First-principles data

crystal, symmetry, system, method, remark, result
Pt3Ge2Si2, P-1, "Ga substituting for Ge, 1 in 10", r²SCAN, -, substitutional energy -0.30 eV
Al2ScLa(110), "P4/mmm, no. 123", 7.5 Å film, r²SCAN, -, WF 3.37 eV
HfTiRh2Si2, Pmn21, -, HSE06, -, calculated band gap 0.00 eV
V5Si(010), "Cmmm, no. 65", 12.2 Å film, PBEsol, -, DOS within ~0.2 eV of E_F 1.209 states/eV per atom
Ru2NbTi, "P4/mmm, no. 123", -, r²SCAN, -, formation energy from the elements -0.54 eV per atom
Au4MnHf, "P4/mmm, no. 123", "W incorporated on the Hf sublattice (WHf), 1 in 4", r²SCAN, -, DOS within ~0.4 eV of E_F 0.343 states/eV per atom; spin polarisation in the vicinity of the Fermi level 10.19 %; net spin magnetization integrated over the cell 18.72 μB; highest spin magnetic moment among all atomic sites 4.325 μB
RbC2O2, P-1, "As substituting for C, 1 in 12", r²SCAN, doubtful: two programs disagree under PBEsol, unit-cell edge length b 7.034 Å; c-axis lattice parameter 6.680 Å; relative change in mean atomic volume 5.718 %
Au2Pt3, -, "film, in (0001) orientation,, about 12 Å thick ({111} on the underlying cubic axes), with Cu for the outermost Pt", PBEsol, doubtful, geometric thickness (center to center of the outermost atoms) 8.890 Å; shortest interatomic distance between a substituted site and the remainder of the film 2.635 Å
In2Au3Pd(100), "C2/m, no. 12", 5.9 Å film, LDA, -, DOS within ~0.2 eV of E_F 0.282 states/eV per atom
Co3V, -, "film, in (0001) orientation,, about 14 Å thick, with Fe for the outermost Co", PBEsol, doubtful, average distance from each atom to its closest neighbor 2.419 Å; geometric thickness (center to center of the outermost atoms) 12.03 Å; shortest interatomic distance between a substituted site and the remainder of the film 2.454 Å
CuLaBaS3, "Pnma, no. 62", "Cd incorporated on the Cu sublattice (CdCu), 1 in 8", r2SCAN+SOC, doubtful: it includes the strain energy of another functional's geometry, substitutional energy 1.08 eV
RbSbS2, "P-1, no. 2", "As incorporated on the S sublattice (AsS) (site 4 of 4), 1 in 16", r²SCAN, doubtful: the result may have an error that comes from the set-up or the analysis, highest spin magnetic moment among all atomic sites 0.418 μB
In5AgS4Se4, "P-42m, no. 111", "Al incorporated on the In sublattice (AlIn) (next to 2 S and 2 Se), 1 in 10", r²SCAN, -, unit-cell parameter a 5.696 Å; c-axis lattice parameter 11.70 Å; average bond length at the dopant site (4 nearest neighbors) 2.356 Å; relative change in mean atomic volume -1.720 %
FeNb5, "Cmmm, no. 65", -, r²SCAN, -, magnetization M 0.11 μ_B/atom
CoRuSrO6, "P312, no. 149", "neutral O interstitial (O_{i}), 27-atom cell, from the pure elements", r²SCAN, doubtful, energy of formation 0.99 eV
BaNbNiAs2, I-4m2, -, LDA, -, DOS within ~0.4 eV of E_F 0.746 states/eV per atom